| formula | symmetry | system | theory | remark | result |
|---|---|---|---|---|---|
| Mo(C2H5)Cl3* dissociation into MoCl3* and C2H5* on Mo(110) | - | - | rev-vdW-DF2 | this method puts whole depositions too far uphill; a bond is so stretched that an adsorbate may be little more than its pieces | reaction energy at infinite separation of the adsorbed species 0.22 eV |
| ZnO:H (P63mc, [H] = 2.6×10²¹ cm⁻³, 6.25% of O sites) | - | periodic array of neutral dopants, at the undoped r2SCAN lattice, site symmetry 3m, no spin-orbit coupling | TASK on r²SCAN geometries | not checked against measurements; another form is close in energy, and other methods may prefer it | height of the Fermi level above the conduction band bottom in the undoped crystal with the same free-electron density and a uniform neutralising background 1.741 eV |
| atomic C adsorbed on Si-terminated tetragonal WSi2(112) | - | - | rev-vdW-DF2 | this method missed its lab check; the surface itself rearranges | formation energy referenced to gas-phase CH4 and H2 2.14 eV |
| substrate-free Hf0.5Zr0.5O2 film with a thickness of 6 cation layers, cut parallel to the (011) plane of the polar Pca21 crystal | - | polar axis c, Hf and Zr in alternate planes, bare | one-shot HSE06 on r²SCAN+rVV10 orbitals and geometries | not checked against measurements; includes the effect of the field from its faces' net charge; it may have no barrier to the lower form; only metastable | surface excess energy per unit area relative to the parent crystal, averaged over both sides 1.730 J/m²; E − E(bulk monoclinic P21/c) 740.5 meV per cation |
| Mo2N (dimolybdenum nitride) | I41/amd | Si_Mo, rich limits set by the pure elements or spontaneous vacancies, ignoring other compounds | PBEsol on r²SCAN geometries | not checked against measurements; the host's order may not be its lowest; the perfect host can distort, which makes this less sure; may not be converged with the cell's size | solution energy of Si under Mo-rich conditions, relative to bulk Si 0.13 eV; solution energy of Si under N-rich conditions, relative to bulk Si -0.16 eV |
| AlN(0001) with NH3 on one quarter of the topmost Al atoms and NH2 on all the others | - | band of the rock of NH2 bonded to Al (mixed with the torsion of NH2 bonded to Al; the 2nd highest in wavenumber of 3 such; 2 modes per cell), 1.0 nm² cell | PBEsol | not checked against measurements; the slab has an unscreened polarization field | absolute IR intensity A per cell (E-field perpendicular to the surface) 0.0 km/mol |
| SrPdTl2 | Cmcm | r2SCAN structure, axes a < c < b | LAK | - | ballistic conductance per unit area across the (111) plane 0.508 ×10¹⁵ S/m² |
| bare Si(100), with buckled dimers (p(2×2)) | - | surface Si atom (bonded to 3 Si, and to Si of the adsorbate; 0.3 Å below the adsorbate-free surface's top heavy atom) beside reacted SiH3(NMe2) (split into SiH3 (on Si) and C2H6N (on Si)), coverage 0.85 per nm² | r²SCAN on r²SCAN+rVV10 geometries | other products may be lower | Bader charge on Si in the ground state -0.08 e; net Bader charge of the core-ionized silicon atom, core-hole charge included -1.50 e |
| intermediate in the aqueous oxidation of the Si-As bond of SiH2(OH)-AsH2 (a cluster model of arsenic-doped silicon) by HO2⁻ | - | 3 further explicit waters, etchant at 1 mol/L, multistep oxidation; at this point: adduct | B3LYP-D4/C-PCM | - | Si–As(leaving group) distance 2.566 Å |
| amorphous In-Zn mixed oxide with a molar In-to-Zn ratio of 2:1 | - | In atom (bonded to 5 O; 3.62 Å from the defect) at an O vacancy holding one H (charge +1; as H on metal; the missing O was bonded to 3 In; nearest metals In at 2.0 Å, In at 2.1 Å, In at 2.8 Å, In at 3.3 Å and In at 3.7 Å) | HSE06 on r²SCAN geometries | such values missed their lab check, which had only other elements; a learned potential made the glass | ¹¹⁵In nuclear quadrupole coupling constant (C_Q) 263 MHz |
| β-trisilicon tetranitride | - | Y_Si, charge -2, spin 1/2, about Cs symmetry, nucleus: N with 2 Si at 1.62 to 1.65 Å and 1 Y at 2.11 Å, 2.11 Å from the atom with the most spin, mean of 2 alike | DD-PBE0 on HSE06 geometries | this charge is never the stable one | ¹⁴N Fermi contact hyperfine constant 10.0 MHz; ¹⁴N anisotropic hyperfine constant b (A∥ = a + 2b) 1.10 MHz; spin density integrated over the atom's Voronoi cell 0.039 electrons |
| gaseous Al(C2H5)3 | - | 10 Pa in 100 Pa of N2 | r²SCAN-D4//PBE0-D3(BJ) | not checked against measurements | base-10 logarithm of the equilibrium fraction of formula units that are monomeric at 100 °C 0.0; base-10 logarithm of the equilibrium fraction of formula units that are monomeric at 200 °C 0.0; base-10 logarithm of the equilibrium fraction of formula units that are monomeric at 300 °C 0.0; base-10 logarithm of the equilibrium fraction of formula units that are monomeric at 400 °C 0.0 |
| gas-phase dissociative electron attachment e⁻ + Ni(OH)(acac) → Ni(OH) + acac⁻ | - | acac: acetylacetonato | B2GP-PLYP-D3(BJ)//ωB97X-D3(BJ) | not checked against measurements; spin-contaminated; an electronic state is unsure | 0 K thermochemical threshold energy 1.89 eV |
| aqueous-phase Si–O bond scission in the SiO2 cluster model Si(OH)3-OSi(OH)3 by HF in the presence of H3PO4 | - | 3 further explicit waters, etchant at 1 mol/L, its parts already together, associative path | B3LYP-D4/C-PCM | this method missed its lab check | free energy rise between the two structures that determine the ωB97M-V barrier (25 °C) 39.5 kJ/mol |
| Cl substituting for Si at the coincidence interface of B20 CoSi(001) with Ta-terminated WC-type TaN(0001) | - | one solute atom per 1.54 nm², matched at 8:21 surface cells, rotated by 0°, TaN strained by -0.5% and -1.5% | r2SCAN | not checked against measurements; an idealized interface, with no sites tried inside the TaN; the host has moments that may be an artifact; the interface was relaxed in a higher electronic state; the conductor would break within itself first | impurity segregation energy to the cleaved TaN face from substitutional solution in bulk CoSi (negative favours segregation) -5.94 eV |
| β-Ga2O3(100) slab in vacuum (6 cation layers, bulk space group C2/m) | - | indexed on a 12.2 × 3.0 × 5.8 Å cell, 2×1 cell, with 2 HF taken up on each face per 35 Å² cell | PBEsol on r²SCAN+rVV10 geometries | not checked against measurements; sensitive to the arrangement of H | absolute value of the vacuum-level discontinuity across the film 0.01 eV |